Simulation summary

1. tetragonal TaZn8 (I4/mmm), (1 1 0) face, slab thickness = 11.6 Å: DFT-PBEsol DOS within ~0.2 eV of EF 0.366 states/eV per atom
2. monoclinic Ti6C5O (C2/m), (0 1 0) face, slab thickness = 4.5 Å: DFT (r2SCAN) DOS within ~0.2 eV of EF 0.460 states/eV per atom
3. monoclinic Nb2TiC3 (C2/m), (0 1 0) face, slab thickness = 9.3 Å: hybrid DFT (HSE06) DOS within ~0.2 eV of EF 0.305 states/eV per atom
4. cubic tantalum (Im-3m), (0 0 1) face, slab thickness = 14.8 Å: hybrid DFT (HSE06) DOS within ~0.2 eV of EF 0.795 states/eV per atom